First-principles data

At the r²SCAN level, the (01-12) surface plane of rhombohedral B2 In1 O6 Sc1 (No. 148) (top layer half a layer of B2O2, then 2 O) shows a vertical relaxation of surface oxygen (negative towards the centre of the slab) of -0.24 Å and a vertical relaxation of surface boron (negative towards the centre of the slab) of -0.62 Å.